First-principles data

r2SCAN+rVV10 with independent particles and G0W0's gap predicts that Mg<sub>2</sub>NaPBr<sub>2</sub> [No. 164] (gap: G0W0, wavelength: 589, thickness: 500) has a polarization anisotropy of the absorption onset of 0.67 eV, an α at λ = 589 nm of 0.00 per μm, an ε<sub>∞</sub> (IPA) of 3.89 and an Abbe coefficient of 19.7. r2SCAN with independent particles and HSE06's gap predicts that Na5LiSb2 [P-6m2] (gap: HSE06, wavelength: 808, thickness: 500) has a polarization anisotropy of the absorption onset of 0.37 eV, an α at λ = 808 nm of 2.03 per μm, a theoretical maximum solar cell efficiency for a film 500 nm thick of 29.1 % and an ε<sub>∞</sub> (IPA) of 7.32. r2SCAN+rVV10 with independent particles and G0W0's gap gives InLiP<sub>2</sub>Se<sub>6</sub> [No. 163] (gap: G0W0, wavelength: 475, thickness: 500) a polarization anisotropy of the absorption onset of 0.33 eV, an α at λ = 475 nm of 0.16 per μm, a theoretical maximum solar cell efficiency for a film 500 nm thick of 5.8 % and an ε<sub>∞</sub> (IPA) of 6.96. r2SCAN+U with independent particles and HSE06's gap gives VCoLiSiO<sub>6</sub> [No. 5] (gap: HSE06, wavelength: 589, thickness: 500) a polarization anisotropy of the absorption onset of 0.03 eV, an α at λ = 589 nm of 0.00 per μm, an ε<sub>∞</sub> (IPA) of 3.91 and an Abbe coefficient of 16.3. r2SCAN with independent particles and HSE06's gap gives MgP<sub>4</sub> [No. 14] (gap: HSE06, wavelength: 589, thickness: 500) a polarization anisotropy of the absorption onset of 0.55 eV, an α at λ = 589 nm of 2.01 per μm, a theoretical maximum solar cell efficiency for a film 500 nm thick of 18.9 % and an ε<sub>∞</sub> (IPA) of 8.85. r2SCAN+rVV10 with independent particles and HSE06's gap predicts that Li2MgSnSe4 [Pc] (gap: HSE06, wavelength: 589, thickness: 500) has a polarization anisotropy of the absorption onset of 0.06 eV, an α at λ = 589 nm of 0.00 per μm, a theoretical maximum solar cell efficiency for a film 500 nm thick of 5.7 %, an ε<sub>∞</sub> (IPA) of 5.03 and an Abbe coefficient of 9.9. r2SCAN with independent particles and HSE06's gap predicts that Na5VO4(SO4) [P21] (gap: HSE06, wavelength: 589, thickness: 500) has a polarization anisotropy of the absorption onset of 0.00 eV, an α at λ = 589 nm of 0.00 per μm, an ε<sub>∞</sub> (IPA) of 2.49 and an Abbe coefficient of 37.7. r2SCAN+rVV10 with independent particles and HSE06's gap predicts that RbNiSe<sub>2</sub>H [No. 11] (gap: HSE06, wavelength: 510, thickness: 500) has a polarization anisotropy of the absorption onset of 0.18 eV, an α at λ = 510 nm of 1.66 per μm, a theoretical maximum solar cell efficiency for a film 500 nm thick of 15.1 % and an ε<sub>∞</sub> (IPA) of 5.07. r2SCAN+U with independent particles and HSE06's gap predicts that FeLi<sub>2</sub>O<sub>3</sub> [No. 43] (gap: HSE06, wavelength: 589, thickness: 500) has a polarization anisotropy of the absorption onset of 0.08 eV, an α at λ = 589 nm of 2.40 per μm, a theoretical maximum solar cell efficiency for a film 500 nm thick of 20.1 % and an ε<sub>∞</sub> (IPA) of 6.17. r2SCAN with independent particles and HSE06's gap predicts that elpasolite AlLiK<sub>2</sub>F<sub>6</sub> (gap: HSE06, wavelength: 150, thickness: 500) has a polarization anisotropy of the absorption onset of 0.00 eV, an α at λ = 150 nm of 0.00 per μm, a theoretical maximum solar cell efficiency for a film 500 nm thick of 0.0 %, an ε<sub>∞</sub> (IPA) of 2.00 and an Abbe coefficient of 137.1. r2SCAN with independent particles and G0W0's gap gives SrLiP [No. 194] (gap: G0W0, wavelength: 589, thickness: 500) a polarization anisotropy of the absorption onset of 0.68 eV, an α at λ = 589 nm of 0.00 per μm, a theoretical maximum solar cell efficiency for a film 500 nm thick of 9.6 % and an ε<sub>∞</sub> (IPA) of 6.39. r2SCAN+rVV10 with independent particles and HSE06's gap gives Na2MgIn2S5 [R3m] (gap: HSE06, wavelength: 589, thickness: 500) a polarization anisotropy of the absorption onset of 0.42 eV, an α at λ = 589 nm of 0.13 per μm, a theoretical maximum solar cell efficiency for a film 500 nm thick of 4.4 % and an ε<sub>∞</sub> (IPA) of 5.44. r2SCAN+rVV10 with independent particles and G0W0's gap gives Si<sub>5</sub>As<sub>3</sub>H [No. 12] (gap: G0W0, wavelength: 589, thickness: 500) a polarization anisotropy of the absorption onset of 0.65 eV, an α at λ = 589 nm of 0.48 per μm, a theoretical maximum solar cell efficiency for a film 500 nm thick of 14.5 % and an ε<sub>∞</sub> (IPA) of 8.84. r2SCAN+U with independent particles and HSE06's gap predicts that Sn<sub>5</sub>Mn<sub>3</sub>Li<sub>6</sub>O<sub>16</sub> [No. 7] (gap: HSE06, wavelength: 589, thickness: 500) has a polarization anisotropy of the absorption onset of 1.01 eV, an α at λ = 589 nm of 0.15 per μm, a theoretical maximum solar cell efficiency for a film 500 nm thick of 7.8 % and an ε<sub>∞</sub> (IPA) of 3.48.